DFT results

Crystal  Symmetry  Functional  Remark  Energy relative to the Cmc21 structure [meV/atom]
PdBi  P2₁/c, No. 14  revPBE  doubtful: it includes the strain energy of another functional's geometry  -3.39
corundum (Al₂O₃)  -  DFT-PBE  doubtful: it includes the strain energy of another functional's geometry  -62.42